First-principles data

LAK + Landauer transport run on sulfur incorporated on the aluminum sublattice at the Σ5 (210) symmetric tilt grain boundary about [001] in CsCl-type NiAl, 2.73 solute atoms per nm² (remark: the same calculation in r2SCAN missed its lab check on pure metals' clean boundaries; may not be converged) finished: solute contribution to the specific grain boundary resistance = 0.037 fΩ m², area-specific resistance = 0.888 fΩ m², mean electron reflection probability = 47.4 %, Landauer conductance per unit area = 0.5333 ×10¹⁵ S/m²
r²SCAN run on amorphous InGaZnO4 (cooled at 270 K/ps), O atom (bonded to 1 In, 2 Ga and 1 Zn; to 2 In and 1 Ga without the defect; 2.57 Å from the defect) at an O vacancy holding one H (charge -1; as H on metal; the missing O was bonded to 2 In and 1 Ga; nearest metals Zn at 1.5 Å, In at 1.9 Å, Zn at 2.1 Å, Zn at 2.6 Å and Ga at 3.0 Å) (remark: not checked against measurements; a learned potential made the glass; metals trap two of the electrons, and in HSE06 such forms are almost never as stable as charge +1; includes a lasting rearrangement of the glass; without the cell's charged background, about 0.2 eV higher per unit of positive charge; with the core hole its sign may differ) finished: initial-state O 1s core-level binding energy shift relative to the O average in the defect-free film = 0.29 eV, initial-state oxygen 1s core-electron binding energy minus that of the same atom without the defect = -0.02 eV
LAK run on Li2AgSn in F-43m, r2SCAN structure finished: average carrier speed at the Fermi level = 11.0 ×10⁵ m/s
optB88-vdW//r²SCAN+rVV10 run on bare W(110), reaction HfCp(OMe)3 → Hf(C5H5)(OMe)2* + OMe* (HfCp(OMe)3 = (cyclopentadienyl)trimethoxohafnium) at a full inhibitor layer of (dimethylamino)trimethylsilane (bound by SiMe3(NMe2) → SiC5H14N* + ½ H2; 2.0 per nm²), 1.48 nm² cell (remark: not checked against measurements; a product has no bond to the surface, and might desorb; the inhibitors move aside, over an unknown barrier) finished: energy change of reaction from isolated reactants to adsorbed products = 0.51 eV
HSE06 run on ZnO, complex formed by Mg incorporated on the Zn sublattice and a Zn vacancy (MgZn–VZn), charge -1, spin 1/2, about Cs symmetry, nucleus: O with 4 Zn at 1.96 to 1.99 Å, 3.01 Å from the atom with the most spin, mean of 2 alike finished: smallest-magnitude principal value of the ¹⁷O hyperfine tensor = 1.42 MHz, intermediate-magnitude principal value of the ¹⁷O hyperfine tensor = 1.49 MHz, principal component of A(¹⁷O) with the largest absolute value = -15.6 MHz, core correction A1c to the ¹⁷O Fermi-contact hyperfine coupling = 4.74 MHz
r²SCAN run on amorphous mixed oxide of indium, gallium and zinc in the atomic proportions 2:3:1, O atom (bonded to 1 In, 2 Ga and 1 Zn; to 1 In and 3 Ga without the defect; 2.59 Å from the defect) at an O vacancy holding one H (charge -1; as H on metal; the missing O was bonded to 1 In, 2 Ga and 1 Zn; nearest metals Zn at 1.5 Å, Ga at 1.8 Å, Ga at 2.1 Å, Zn at 2.6 Å and In at 3.6 Å) (remark: such values missed their lab check; a learned potential made the glass; metals trap two of the electrons, and in HSE06 such forms are almost never as stable as charge +1; the sign means little, as η is near 1) finished: ¹⁷O C_Q = 4.39 MHz, quadrupolar asymmetry = 0.93
PBEsol run on one adsorbed Rh atom at an A-type step (square microfacet) of Rh(111) with an alternating Rh–In step edge (remark: the added element's arrangement is assumed) finished: energy at the lower step edge relative to the terrace = -1.276 eV
r²SCAN+rVV10 run on unsupported (011) nanosheet comprising 6 cationic layers of orthorhombic Pca21-ZrO2, polar axis c, with 3 H2O taken up on each face and 1 × (H⁺ taken off on the positive face and H⁺ added on the negative face) per 38 Å² cell (remark: not checked against measurements) finished: average bond length in cation layer 1 from the positive polar surface = 2.124 Å, average bond length in cation layer 2 from the positive polar surface = 2.160 Å, average bond length in cation layer 3 from the positive polar surface = 2.147 Å, average bond length in cation layer 4 from the positive polar surface = 2.150 Å, average bond length in cation layer 5 from the positive polar surface = 2.147 Å, average bond length in cation layer 6 from the positive polar surface = 2.132 Å